Simulation summary

cyclo[CH2CH2CH2CH2CHCH]* + * → cyclo[CH2CH2CH2CHCHCH]* + H* over Ir(100); harmonic transition-state theory on RPBE//rev-vdW-DF2; log10 k_f(200 °C) in s⁻¹: 9.6; log10 k_f(300 °C) in s⁻¹: 10.2; log10 k_f(400 °C) in s⁻¹: 10.5; log10 of the reverse rate coefficient in s⁻¹ per surface site at 300 °C, for unit coverages of the reacting species: 6.4; log10 of the reaction probability per gas-surface collision at 300 °C: -4.4
reaction HI* → H* + I* on Ru(0001) precovered with 1.9 (MeCp) per nm², 1.59 nm² cell; harmonic transition-state theory on RPBE//rev-vdW-DF2; log10 k_f(200 °C) in s⁻¹: 10.4; log10 k_f(300 °C) in s⁻¹: 10.8; log10 k_f(400 °C) in s⁻¹: 11.1; log10 of the reverse rate coefficient in s⁻¹ per surface site at 300 °C, for unit coverages of the reacting species: -7.9
AlH3Br* → AlH3* + Br* on D0₂₃-ZrAl3(110), Al-terminated; harmonic transition-state theory on r2SCAN+rVV10//rev-vdW-DF2 (remark: the same calculation in rev-vdW-DF2 missed its lab check on barriers); log10 k_f(200 °C) in s⁻¹: 11.0; log10 k_f(300 °C) in s⁻¹: 11.2; log10 k_f(400 °C) in s⁻¹: 11.4; log10 of the reverse rate coefficient in s⁻¹ per surface site at 300 °C, for unit coverages of the reacting species: 7.9
reaction MoH2Cp2* → MoH2(cyclo[CCHCHCHCH])(Cp)* + H* on Mo(321) precovered with 10.8 H per nm², 1.67 nm² cell; harmonic transition-state theory on r2SCAN+rVV10//rev-vdW-DF2 (remark: the same calculation in rev-vdW-DF2 missed its lab check on clean surfaces' barriers; an adsorbate's ring lies on the surface, and has nearly left its metal; may be too fast, as any rise to the separated fragments isn't counted); log10 k_f(200 °C) in s⁻¹: 10.1; log10 k_f(300 °C) in s⁻¹: 10.5; log10 k_f(400 °C) in s⁻¹: 10.8
surface reaction RhH(CO)_ads → RhH_ads + CO_ads over Rh(111); harmonic transition-state theory on r2SCAN+rVV10//rev-vdW-DF2 (remark: the same calculation in rev-vdW-DF2 missed its lab check on barriers; a ligand is bound by another atom than usual; the slab's lower magnetic state isn't used); log10 k_f(200 °C) in s⁻¹: 9.5; log10 k_f(300 °C) in s⁻¹: 10.2; log10 k_f(400 °C) in s⁻¹: 10.6
dissociation of adsorbed HF into adsorbed F and H on Pt(111); harmonic transition-state theory on rev-vdW-DF2 (remark: this method missed its lab check on barriers); log10 k_f(200 °C) in s⁻¹: 3.5; log10 k_f(300 °C) in s⁻¹: 4.7; log10 k_f(400 °C) in s⁻¹: 5.6; log10 of the reverse rate coefficient in s⁻¹ per surface site at 300 °C, for unit coverages of the reacting species: 10.3; log10 of the reaction probability per gas-surface collision at 300 °C: -6.8
SiBrI3* → SiI3* + Br* on C49 TiSi2(021) (Si-terminated, a < c < b setting); harmonic transition-state theory on rev-vdW-DF2 (remark: this method missed its lab check on barriers; a lower path, on which other bonds change too, may exist; further bonds break past the saddle); log10 k_f(200 °C) in s⁻¹: 8.1; log10 k_f(300 °C) in s⁻¹: 9.0; log10 k_f(400 °C) in s⁻¹: 9.5; log10 of the reaction probability per gas-surface collision at 300 °C: -3.6
the reaction SiI3OH* → SiI3* + OH* on Mo/Si-terminated tetragonal MoSi2(110); harmonic transition-state theory on r2SCAN+rVV10//rev-vdW-DF2 (remark: the same calculation in rev-vdW-DF2 missed its lab check on barriers); log10 k_f(200 °C) in s⁻¹: -1.5; log10 k_f(300 °C) in s⁻¹: 1.0; log10 k_f(400 °C) in s⁻¹: 2.7; log10 of the reverse rate coefficient in s⁻¹ per surface site at 300 °C, for unit coverages of the reacting species: 1.6; log10 of the reaction probability per gas-surface collision at 300 °C: 0.0
reaction Ni(dmap)* → Ni* + dmap* on Al/Ni-terminated NiAl(110) precovered with 5.3 Al(CH3) per nm², 0.94 nm² cell, dmap: 1-dimethylamino-2-propoxide; harmonic transition-state theory on optB88-vdW//rev-vdW-DF2 (remark: the same calculation in rev-vdW-DF2 missed its lab check on clean surfaces' barriers; the saddle has no imaginary mode on a rigid slab; a lower path may have been missed; DFT didn't follow the whole path); log10 k_f(200 °C) in s⁻¹: 8.7; log10 k_f(300 °C) in s⁻¹: 9.4; log10 k_f(400 °C) in s⁻¹: 10.0
elementary step SiCl2OCH3(ad) → CH3O(ad) + SiCl2(ad) on HfSi(210) terminated by Si atoms (axis order b < c < a); harmonic transition-state theory on RPBE//rev-vdW-DF2; log10 k_f(200 °C) in s⁻¹: 8.1; log10 k_f(300 °C) in s⁻¹: 9.1; log10 k_f(400 °C) in s⁻¹: 9.7; log10 of the reverse rate coefficient in s⁻¹ per surface site at 300 °C, for unit coverages of the reacting species: 8.2
dissociation of adsorbed RuO(OH) into adsorbed RuO2 and H on the Al/Ru-terminated RuAl(110) surface; harmonic transition-state theory on RPBE//rev-vdW-DF2; log10 k_f(200 °C) in s⁻¹: 5.2; log10 k_f(300 °C) in s⁻¹: 6.6; log10 k_f(400 °C) in s⁻¹: 7.6; log10 of the reverse rate coefficient in s⁻¹ per surface site at 300 °C, for unit coverages of the reacting species: 5.9
WOF4* → WF4* + O* over Si-terminated tetragonal WSi2(112) in the presence of 3.2 N(CH3)2 per nm², 1.24 nm² cell; harmonic transition-state theory on RPBE//rev-vdW-DF2 (remark: the barrier may be too high, as the path starts above the reactants' lowest state; the surface itself rearranges; a lower path, on which other bonds change too, may exist; only an estimate, as no saddle converged; may be too fast, as any rise to the separated fragments isn't counted; further bonds break past the saddle; the reactant is unbound in this method, so this means little); log10 k_f(200 °C) in s⁻¹: -8.9; log10 k_f(300 °C) in s⁻¹: -5.5; log10 k_f(400 °C) in s⁻¹: -3.1